{"formula": "AcO6TmW", "sg": "P312", "xc": "r2SCAN with HSE06 band edges", "p-type doping limit above the VBM [eV]": 1.77}
{"formula": "Be2GeSiP4", "sg": "I-4", "xc": "r2SCAN with HSE06 band edges", "p-type doping limit above the VBM [eV]": -0.09, "n-type doping limit below the CBM [eV]": -0.38}
{"formula": "CdTe2Zn", "sg": "Cm", "xc": "r2SCAN+rVV10 with HSE06 band edges", "remark": "only lower bounds", "p-type doping limit above the VBM [eV]": -0.48, "n-type doping limit below the CBM [eV]": 0.13}
{"formula": "strontianite (strontium carbonate)", "sg": "Pnma", "xc": "r2SCAN with HSE06 band edges", "remark": "only lower bounds", "p-type doping limit above the VBM [eV]": 0.30, "n-type doping limit below the CBM [eV]": 0.90}
{"formula": "BaZrO3", "sg": "I4/mcm", "xc": "r2SCAN with HSE06 band edges", "p-type doping limit above the VBM [eV]": 0.86, "n-type doping limit below the CBM [eV]": -0.65}
{"formula": "Al5C3N", "sg": "P63mc", "xc": "r2SCAN with HSE06 band edges", "p-type doping limit above the VBM [eV]": 1.20, "n-type doping limit below the CBM [eV]": 0.49}
{"formula": "N2SrTi", "sg": "P4/nmm", "xc": "r2SCAN with HSE06 band edges", "p-type doping limit above the VBM [eV]": 0.39, "n-type doping limit below the CBM [eV]": -1.39}
{"formula": "Pt3Rb2S4", "sg": "Fmmm", "xc": "r2SCAN+rVV10 with HSE06 band edges", "p-type doping limit above the VBM [eV]": -0.58, "n-type doping limit below the CBM [eV]": 0.54}
{"formula": "zinc-blende indium arsenide", "sg": "F-43m", "xc": "r2SCAN+rVV10 with HSE06 band edges", "p-type doping limit above the VBM [eV]": -0.75, "n-type doping limit below the CBM [eV]": -1.23}
{"formula": "CsNaO3Ti", "sg": "Cmcm", "xc": "r2SCAN with HSE06 band edges", "remark": "only lower bounds", "p-type doping limit above the VBM [eV]": 0.82, "n-type doping limit below the CBM [eV]": 0.22}
{"formula": "Cu2HgIn2S5", "sg": "Cm", "xc": "r2SCAN with HSE06 band edges", "p-type doping limit above the VBM [eV]": 0.12, "n-type doping limit below the CBM [eV]": 0.06}
{"formula": "RbLaW2O8 (rubidium lanthanum tungstate)", "sg": "C2/m", "xc": "r2SCAN with HSE06 band edges", "remark": "only lower bounds", "p-type doping limit above the VBM [eV]": 1.75, "n-type doping limit below the CBM [eV]": 0.45}
{"formula": "SeTe2Zn3", "sg": "Cc", "xc": "r2SCAN+rVV10 with HSE06 band edges", "p-type doping limit above the VBM [eV]": -0.51, "n-type doping limit below the CBM [eV]": 0.29}
{"formula": "CuRb2Se4Ta", "sg": "Fddd", "xc": "r2SCAN+rVV10 with HSE06 band edges", "remark": "only lower bounds", "p-type doping limit above the VBM [eV]": -0.49, "n-type doping limit below the CBM [eV]": 0.69}
{"formula": "AgGaSiSe4", "sg": "I-4", "xc": "r2SCAN+rVV10 with HSE06 band edges", "p-type doping limit above the VBM [eV]": 0.21, "n-type doping limit below the CBM [eV]": 1.17}
{"formula": "pyrite-type tin dioxide", "sg": "Pa-3", "xc": "r2SCAN with HSE06 band edges", "p-type doping limit above the VBM [eV]": 1.26, "n-type doping limit below the CBM [eV]": -2.34}
{"formula": "marcasite-type RuSb2", "sg": "Pnnm", "xc": "r2SCAN with HSE06 band edges", "p-type doping limit above the VBM [eV]": -0.62, "n-type doping limit below the CBM [eV]": -1.20}
{"formula": "Al4O8Si", "sg": "C2/m", "xc": "r2SCAN with HSE06 band edges", "remark": "only lower bounds", "p-type doping limit above the VBM [eV]": 1.68, "n-type doping limit below the CBM [eV]": 2.76}
{"formula": "BeS5Zn4", "sg": "I-4m2", "xc": "r2SCAN with HSE06 band edges", "p-type doping limit above the VBM [eV]": -0.24, "n-type doping limit below the CBM [eV]": 0.73}
{"formula": "Ba2LaTaO6", "sg": "C2/m", "xc": "r2SCAN with HSE06 band edges", "p-type doping limit above the VBM [eV]": 1.52, "n-type doping limit below the CBM [eV]": 0.26}
{"formula": "t-lanthanum niobate", "xc": "r2SCAN with HSE06 band edges", "p-type doping limit above the VBM [eV]": 1.26}
{"formula": "BaO6PdTe", "sg": "P312", "xc": "r2SCAN with HSE06 band edges", "remark": "only lower bounds", "p-type doping limit above the VBM [eV]": 1.38, "n-type doping limit below the CBM [eV]": -0.44}
{"formula": "La4Bi2S9", "sg": "Pnma", "xc": "r2SCAN+rVV10 with HSE06 band edges", "p-type doping limit above the VBM [eV]": 0.22, "n-type doping limit below the CBM [eV]": -0.05}
{"formula": "Ga4Sb2SeSn", "sg": "I-42m", "xc": "r2SCAN+rVV10 with HSE06 band edges", "p-type doping limit above the VBM [eV]": 0.17, "n-type doping limit below the CBM [eV]": 0.42}
{"formula": "AgPSr", "sg": "P63/mmc", "xc": "r2SCAN with HSE06 band edges", "p-type doping limit above the VBM [eV]": -1.42, "n-type doping limit below the CBM [eV]": 0.53}
{"formula": "open-framework silicon (Si24)", "xc": "r2SCAN with HSE06 band edges", "p-type doping limit above the VBM [eV]": -1.21, "n-type doping limit below the CBM [eV]": -1.15}
{"formula": "CdMg5S6", "sg": "C2/m", "xc": "r2SCAN with HSE06 band edges", "p-type doping limit above the VBM [eV]": 0.04, "n-type doping limit below the CBM [eV]": 0.67}
{"formula": "AgInTe4Zn2", "sg": "I-42m", "xc": "r2SCAN+rVV10 with HSE06 band edges", "p-type doping limit above the VBM [eV]": 0.24, "n-type doping limit below the CBM [eV]": 0.55}
{"formula": "Al2Mg2Se5", "sg": "P-3m1", "xc": "r2SCAN+rVV10 with HSE06 band edges", "p-type doping limit above the VBM [eV]": 0.55, "n-type doping limit below the CBM [eV]": 0.58}
{"formula": "Al4C2SeS", "sg": "I-4", "xc": "r2SCAN with HSE06 band edges", "p-type doping limit above the VBM [eV]": 1.12, "n-type doping limit below the CBM [eV]": -0.89}
{"formula": "β-boron oxide", "sg": "Cmc21", "xc": "r2SCAN with HSE06 band edges", "remark": "only lower bounds", "p-type doping limit above the VBM [eV]": 1.10, "n-type doping limit below the CBM [eV]": 3.93}
{"formula": "La2Zr2O7", "sg": "Fd-3m", "xc": "r2SCAN with HSE06 band edges", "remark": "only lower bounds", "p-type doping limit above the VBM [eV]": 1.26, "n-type doping limit below the CBM [eV]": 0.81}